Calculated properties

| Crystal | Symmetry | Functional | Vibrational frequency with the highest IR intensity [cm⁻¹] | I_IR of the strongest band [km/mol] | IR intensity summed over all modes [km/mol] | ω_LO,max [cm⁻¹] |
|---|---|---|---|---|---|---|
| BiPdTeO6 | P-31c | r2SCAN and HSE06 | 446 | 3097 | 8085 | 658 |